Computed values

Within GGA-PBE, WC-type MoC (under 5 GPa pressure) (remark: without LO-TO splitting) is found to have a highest phonon wavenumber at q = 0 (without LO–TO splitting) of 605 cm^-1.

Within GGA-PBEsol, NaLi2Sb (space group Fm-3m) (remark: without LO-TO splitting) is found to have a highest phonon wavenumber at q = 0 (without LO–TO splitting) of 303 cm^-1.